CaMgGe (space group Pnma), interstitial H / r²SCAN with HSE06 band edges / acceptor level (0/1-) above Ev 0.01 eV / acceptor level (0/1-) below Ec 0.28 eV
K(H2S)(SH) (space group Cmc21) / r²SCAN+rVV10 / mean atomic volume 17 Å³/atom
rhombohedral LAO, interstitial N diffusion, charge state -1 / HSE06 hybrid DFT / migration energy (Em) for three-dimensional transport 1.34 eV
wurtzite InAs (space group P63mc), C on As's site, in the growth that favours it most / r²SCAN+rVV10 with HSE06 band edges / defect formation energy at mid-gap 2.62 eV
Mg₂Co₃O₈ (space group P1̄, triclinic), (011) slab, terminated by O over O and MgCo, from the bulk band edges / r²SCAN+U / VBM depth below vacuum 7.0 eV
LaAg₃P₂S₈ (space group C2/c, monoclinic), Sr replacing Ag (Sr_Ag), 8f site, fractional coordinates 0.15, 0.11, 0.77 / HSE06 hybrid DFT / transition level (1+/1-) above Ev 2.26 eV / transition level (1+/1-) below Ec 0.78 eV
TbAuGe (space group P6₃mc, hexagonal), (0001) slab, terminated by Tb over Ge / r2SCAN meta-GGA / E_vac − EF 3.5 eV
GeSiS₄ (space group I4̄, tetragonal), N replacing S (N_S) / r²SCAN with HSE06 band edges / full width at half maximum of the emission band at 300 K for electron capture at charge 0 0.50 eV
Ba3Sn2P4 (space group P21/c), neutral Sn vacancy, site 4e at 0.32 0.74 0.89, Sn-rich / r²SCAN+rVV10 (remark: ends as P on Sn's site beside a vacancy of P) / change in total magnetization 0.0 μ_B
cubic scandia, O interstitial (Oᵢ) / r²SCAN with HSE06 band edges / double donor level (2+/1+) above Ev 0.21 eV / double donor level (2+/1+) below Ec 5.48 eV / donor level (1+/0) above Ev 0.90 eV / donor level (1+/0) below Ec 4.80 eV / transition level (0/2-) above Ev 2.06 eV / transition level (0/2-) below Ec 3.64 eV
barium aluminosilicate (space group P3̄, trigonal), (101̄1) slab, terminated by AlO over O / r2SCAN meta-GGA / occupied surface-state level above the bulk VBM 1.25 eV / isotropic surface stress f (tensile positive) 1.3 N/m
MgZnS₂ (space group Pmc2₁, orthorhombic), Zn-on-S antisite (Zn_S), Wyckoff position 2a at (0, 0.17, 0.39), chemical potentials most favourable to the defect / r²SCAN with HSE06 band edges (remark: further charges may be stable) / defect formation energy at mid-gap 2.81 eV
Ba₂InGa₃Al₄ (space group P4̄m2, tetragonal), (112) slab, terminated by GaAl over Ba₂InGaAl₂ / r2SCAN meta-GGA / Δz of surface Al (positive away from the slab center) -0.09 Å / Δz of surface Ga (positive away from the slab center) -0.32 Å
Y2ScN3 (space group P-3m1), (10-10) surface, ending in YN over ScN / r2SCAN meta-GGA / occupied surface-state level above the bulk VBM 0.31 eV / isotropic surface stress f (tensile positive) -1.7 N/m
AgInTeS (space group Cc, monoclinic), vacant In site (Va_In), optimal growth conditions for forming the defect / r²SCAN+rVV10 with HSE06 band edges (remark: further charges may be stable) / defect formation energy ΔHD,q (q = +1, EF = EV) 1.91 eV / defect formation energy ΔHD,q (q = 0, EF = EV) 2.28 eV / defect formation energy ΔHD,q (q = -1, EF = EV) 2.65 eV / defect formation energy ΔHD,q (q = -2, EF = EV) 3.44 eV / defect formation energy ΔHD,q (q = -3, EF = EV) 4.64 eV
Na₃SbO₃ (space group I4̄3m, cubic), Sb-on-Na antisite (Sb_Na) / HSE06 hybrid DFT / double acceptor level (1-/2-) above Ev 3.74 eV / double acceptor level (1-/2-) below Ec 0.35 eV
barium calcium carbonate (space group P321, trigonal), (112̄2) slab, terminated by O over 2 O, O, O and CaC, from the bulk band edges / r2SCAN meta-GGA / electron affinity (EA) 1.2 eV
Ba3SiO (space group C2/m) / r²SCAN+rVV10 / Si–Si nearest-neighbor distance 2.46 Å / Ba–O nearest-neighbor distance 2.51 Å
barium magnesium carbonate (space group R3̄c, rhombohedral), Mg interstitial (Mgᵢ), optimal growth conditions for forming the defect / r²SCAN with HSE06 band edges (remark: further charges may be stable) / defect formation energy at mid-gap 4.17 eV
magnesium orthotellurate (space group R3̄, rhombohedral), Te interstitial (Teᵢ) / r²SCAN with HSE06 band edges (remark: further charges may be stable) / unpaired electron number in the q = +4 state 0.00 / unpaired electron number in the q = +3 state 1 / unpaired electron number in the q = +2 state 0.00
VAu5 (space group Cmmm), (001) surface, ending in VAu2 over 3 Au and, on the other side, ending in 3 Au over VAu2 / r2SCAN meta-GGA / mean surface energy γ 1.21 J/m^2 / mean direction-averaged surface stress (tensile positive) 2.2 N/m
K₃NpO₄(OH)₂·2H₂O (space group P2₁/c, monoclinic), (100) slab, terminated by H over O and K, from the bulk band edges / HSE06 hybrid DFT / VBM depth below vacuum 5.3 eV
chalcopyrite CuInS2 (space group I-42d), Cu vacancy / HSE06 hybrid DFT / acceptor level (0/1-) above Ev 0.07 eV / acceptor level (0/1-) below Ec 1.13 eV
AgP₁₅ (space group P1̄, triclinic), C replacing P (C_P), 2i Wyckoff site with reduced coordinates (0.12, 0.65, 0.64) / r²SCAN+rVV10 with HSE06 band edges / unpaired electron number in the q = 0 state 1 / unpaired electron number in the q = -1 state 0.00